Computed values

Compound	Symmetry	System	Method	Result	measured
MnNiCu2O6	R3	-	HSE06	magnetic moment per atom 0.10 μB/atom	-
HgEr4Pb4S11	C2/m	temperature: 300	Boltzmann equation in r2SCAN	r2SCAN Boltzmann-equation mean phonon linewidth relative to frequency at 300 K 17.8 %	-
InZnSbTe	Pmn2_1	-	r2SCAN+rVV10	density ρ 5.68 g cm⁻³; ΔE vs. competing phases 28 meV atom⁻¹; cohesive energy E_c 2.75 eV atom⁻¹	-
HfCsF5	Cm	-	r2SCAN, of the electrons alone, at long wavelengths	index of refraction (n) 1.525; birefringence magnitude 0.037	-
ZrLiCsS3	Cmcm	-	r2SCAN, of the electrons alone, at long wavelengths	index of refraction (n) 2.366; birefringence magnitude 0.522	-
Be(OH)2	P-3m1	-	r2SCAN+rVV10	density ρ 2.38 g cm⁻³; ΔE vs. competing phases 252 meV atom⁻¹; cohesive energy E_c 4.46 eV atom⁻¹	Be(OH)2 (P212121): density 1.91 g/cm³ (printed as specific gravity), cohesive energy 517.98 kcal/mol (single crystal, atomization enthalpy at 298.15 K)
Ru2LaP2	I4/mmm	-	PBEsol, fully quasi-harmonic	fully quasi-harmonic average linear thermal expansivity at 300 K using the PBEsol functional 6.2 ppm/°C	-
SnIrSc	P-62m	-	r²SCAN	atomic volume 18.8 Å³/atom	-